DFT results

orthorhombic Mg3Se2S (space group Cmc21) ((010) plane strained biaxially by +0.5%) was studied in DFT (PBEsol), where its longest S–neighbour distance in the first coordination sphere equals 2.459 Å and its lattice strain Δd/d0 of the (010) planes equals -0.557 %.
MoReS4 (space group Cm) (-2.4% uniaxial strain along [010]) was studied in PBE+D3(BJ), where its longest S–neighbour distance in the first coordination sphere equals 2.453 Å and its average transverse strain equals 0.656 %.
Within r2SCAN meta-GGA, CdSbS2Br (space group C2/m) (+3% uniaxial strain along [100]) is found to have a longest S–neighbour distance in the first coordination sphere of 3.018 Å and an average transverse strain of -0.676 %.
Within rev-vdW-DF2, monoclinic Ge4SSe2Te (space group Pm) (+4.5% strain applied along the [001] axis) is found to have a longest S–neighbour distance in the first coordination sphere of 2.531 Å and an average transverse strain of -0.668 %.